First-principles data

GeN4Sr4 (space group P2_1/c), at a temperature of 300 K
functional: r2SCAN
lattice thermal conductivity: 1.9 W/(m K)
isotopically pure lattice thermal conductivity: 1.9 W/(m K)
lattice thermal conductivity in 100 nm grains: 1.5 W/(m K)
lattice thermal diffusivity: 0.97 mm²/s
isochoric heat capacity: 1.93 MJ/(m³ K)
heat capacity weighted anharmonic linewidth percent of frequency: 2.8

As4BrKO6 (space group P6/mmm), at a temperature of 300 K
functional: r2SCAN+rVV10
lattice thermal conductivity (a): 5.0 W/(m K)
lattice thermal conductivity (b): 5.0 W/(m K)
lattice thermal conductivity (c): 0.65 W/(m K)

AgAsO4 (space group C2/c), at a temperature of 600 K
functional: r2SCAN
lattice thermal conductivity (a): 5.9 W/(m K)
lattice thermal conductivity (b): 2.0 W/(m K)
lattice thermal conductivity (c): 4.8 W/(m K)

PrSbO4 (space group P21/c), at 300 K
functional: r2SCAN
lattice thermal conductivity: 3.8 W/(m K)
isotopically pure lattice thermal conductivity: 3.8 W/(m K)
lattice thermal conductivity in 100 nm grains: 2.7 W/(m K)
lattice thermal diffusivity: 1.6 mm²/s
isochoric heat capacity: 2.35 MJ/(m³ K)
heat capacity weighted anharmonic linewidth percent of frequency: 2.3

Ge2K2O6Zn (space group C222_1), at a temperature of 300 K
functional: r2SCAN
lattice thermal conductivity: 0.94 W/(m K)
isotopically pure lattice thermal conductivity: 0.95 W/(m K)
lattice thermal conductivity in 100 nm grains: 0.89 W/(m K)
lattice thermal diffusivity: 0.45 mm²/s
isochoric heat capacity: 2.10 MJ/(m³ K)
heat capacity weighted anharmonic linewidth percent of frequency: 5.1

CaIn2O4 (space group Cmcm), at a temperature of 300 K
functional: r2SCAN
lattice thermal conductivity (a): 8.6 W/(m K)
lattice thermal conductivity (b): 6.9 W/(m K)
lattice thermal conductivity (c): 5.9 W/(m K)

AcAl3O7Sr (space group Cmm2), at a temperature of 600 K
functional: r2SCAN
lattice thermal conductivity: 2.2 W/(m K)
isotopically pure lattice thermal conductivity: 2.2 W/(m K)
lattice thermal conductivity in 100 nm grains: 1.9 W/(m K)
lattice thermal diffusivity: 0.82 mm²/s
isochoric heat capacity: 2.68 MJ/(m³ K)
heat capacity weighted anharmonic linewidth percent of frequency: 4.0

Cr4MnS8Zn (space group F-43m), at a temperature of 300 K
functional: r2SCAN
lattice thermal conductivity: 17 W/(m K)
isotopically pure lattice thermal conductivity: 17 W/(m K)
lattice thermal conductivity in 100 nm grains: 7.3 W/(m K)
lattice thermal diffusivity: 8.5 mm²/s
isochoric heat capacity: 2.02 MJ/(m³ K)
heat capacity weighted anharmonic linewidth percent of frequency: 0.61

NaErGeO4 (space group Pnma), at 300 K
functional: r2SCAN
lattice thermal conductivity (a): 3.9 W/(m K)
lattice thermal conductivity (b): 6.1 W/(m K)
lattice thermal conductivity (c): 4.5 W/(m K)

CaNb2O4 (space group Pbcm), at a temperature of 600 K
functional: r2SCAN
lattice thermal conductivity (a): 16 W/(m K)
lattice thermal conductivity (b): 5.1 W/(m K)
lattice thermal conductivity (c): 15 W/(m K)

rhombohedral AlF3, at a temperature of 600 K
functional: r2SCAN
lattice thermal conductivity (a): 9.0 W/(m K)
lattice thermal conductivity (b): 9.0 W/(m K)
lattice thermal conductivity (c): 12 W/(m K)

AgLaMgTe3 (space group P2_1/m), at a temperature of 300 K
functional: r2SCAN+rVV10
lattice thermal conductivity (a): 0.75 W/(m K)
lattice thermal conductivity (b): 1.3 W/(m K)
lattice thermal conductivity (c): 0.74 W/(m K)

Ca3O7Sn2 (space group Cmc2_1), at a temperature of 600 K
functional: r2SCAN
lattice thermal conductivity: 2.7 W/(m K)
isotopically pure lattice thermal conductivity: 2.7 W/(m K)
lattice thermal conductivity in 100 nm grains: 2.3 W/(m K)
lattice thermal diffusivity: 0.91 mm²/s
isochoric heat capacity: 2.98 MJ/(m³ K)
heat capacity weighted anharmonic linewidth percent of frequency: 4.7

BaY6Si3B6O24F2 (space group P3m1), at 600 K
functional: r2SCAN
lattice thermal conductivity: 2.8 W/(m K)
isotopically pure lattice thermal conductivity: 2.8 W/(m K)
lattice thermal conductivity in 100 nm grains: 2.4 W/(m K)
lattice thermal diffusivity: 0.87 mm²/s
isochoric heat capacity: 3.25 MJ/(m³ K)
heat capacity weighted anharmonic linewidth percent of frequency: 3.0

CdMgTe2 (space group R3m), at a temperature of 300 K
functional: r2SCAN+rVV10
lattice thermal conductivity: 5.8 W/(m K)
isotopically pure lattice thermal conductivity: 6.0 W/(m K)
lattice thermal conductivity in 100 nm grains: 2.9 W/(m K)
lattice thermal diffusivity: 5.0 mm²/s
isochoric heat capacity: 1.17 MJ/(m³ K)
heat capacity weighted anharmonic linewidth percent of frequency: 1.4

AuCsPS2Se (space group C2/m), at a temperature of 600 K
functional: r2SCAN+rVV10
lattice thermal conductivity: 0.62 W/(m K)
isotopically pure lattice thermal conductivity: 0.62 W/(m K)
lattice thermal conductivity in 100 nm grains: 0.54 W/(m K)
lattice thermal diffusivity: 0.43 mm²/s
isochoric heat capacity: 1.44 MJ/(m³ K)
heat capacity weighted anharmonic linewidth percent of frequency: 5.4